DFT results

* [Ge(C2H4NO2)2(OH)3]⁻(aq), octahedral, singlet, ligand bound by 2 amine N and 1 carboxyl O; ligand, in any protonation state: glycinate: B3LYP-D4/C-PCM with 12 explicit outer waters average bond distance between Ge and the carboxyl O of the ligand 1.974 angstrom, mean length of the Ge–N bonds to the ligand's amine donors 2.070 angstrom, average Ge–OH bond length 1.868 angstrom, number of H-bonds donated by the solute to the outer waters 3, hydrogen-bond number NHB (donor: outer waters, acceptor: solute) 9